{"compound": "calcium silver fluoride CaAgF4", "space_group": "No. 140", "method": "DFT-r2SCAN", "V/N [Å3/atom]": 13.7}
{"compound": "TiW intermetallic", "space_group": "No. 146", "method": "HSE12s", "density of states within about 0.4 eV of the Fermi energy [states/eV per atom]": 0.637}
{"compound": "Sc3Pt2Ag3 intermetallic", "space_group": "No. 189", "method": "DFT-r2SCAN", "density of states within about 0.4 eV of the Fermi energy [states/eV per atom]": 0.565, "G_VRH [GPa]": 37.68, "Hill Young's modulus EH [GPa]": 101.0, "c11 [GPa]": 164.4, "c12 [GPa]": 89.99, "c13 [GPa]": 83.63}
{"compound": "Sc4PdGa3 intermetallic", "space_group": "No. 123", "system": "neutral Sc vacancy (14-fold site), 32-atom simulation cell, with respect to the elemental phases", "method": "SevenNet-0 (machine-learned potential)", "remark": "doubtful: it relaxed to a cell whose proportions differ from the given one's by over 8%", "E_f [eV]": 1.68}
{"compound": "manganese titanium chromium telluride Mn2TiCrTe6", "space_group": "No. 146", "system": "neutral Te vacancy (site 2 of 2), supercell of 30 atoms", "method": "DFT-r2SCAN", "average outward displacement of the defect's nearest neighbors [angstrom]": 0.236, "largest displacement of a host atom [angstrom]": 0.355}
{"compound": "Nb2IrAl3 intermetallic", "system": "slab model of the (10-10) surface, ≈9-Å-thick layer with the outermost Al substituted by Ga, indices in the ordered crystal's lattice basis", "method": "DFT-PBEsol", "average nearest-neighbour interatomic distance [angstrom]": 2.597, "separation of the outermost nuclei along the surface normal [angstrom]": 7.718, "substituent–host nearest-neighbor distance in the film [angstrom]": 2.513}
{"compound": "InNH5OF4", "space_group": "No. 2", "system": "neutral F vacancy (site 4 of 4), supercell of 24 atoms", "method": "mBJ", "total spin magnetic moment of the cell [μ_B]": 1, "largest atomic spin magnetic moment [μ_B]": 0.484}
{"compound": "magnesium orthogermanate (Mg2GeO4)", "space_group": "No. 148", "system": "neutral Mg vacancy (site 2 of 2), 42-atom simulation cell, with respect to the elemental phases", "method": "DFT-PBEsol", "E_f [eV]": 8.17}
{"compound": "tantalum tungsten nitride TaW4N5", "space_group": "No. 8", "system": "neutral Ta-on-W antisite (site 1 of 2), supercell of 30 atoms", "method": "DFT-HSE06", "density of states within about 0.4 eV of the Fermi energy [states/eV per atom]": 0.359}
{"compound": "rubidium cobalt selenide Rb2CoSe2", "space_group": "No. 72", "system": "neutral Se vacancy, 30-atom simulation cell, with respect to the elemental phases", "method": "DFT-HSE06", "remark": "not the ground state; doubtful: it includes the strain energy of another functional's geometry", "E_f [eV]": 3.62}
{"compound": "YCu4Zn2 intermetallic", "space_group": "No. 139", "method": "PET-MAD-S 1.6 (machine-learned potential)", "c44 [GPa]": 33.42, "Hill-averaged Poisson ratio": 0.322, "polycrystalline longitudinal elastic wave velocity vl [km s⁻¹]": 4.452, "transverse sound velocity vt of the polycrystalline aggregate [km s⁻¹]": 2.282, "Debye temperature from elastic constants [K]": 312.4}
{"compound": "Sr3Ag8Sn", "space_group": "Cm", "method": "DFT-r2SCAN", "unit-cell edge length a [angstrom]": 9.943, "length of lattice vector b [angstrom]": 5.741, "c-axis lattice parameter [angstrom]": 10.17}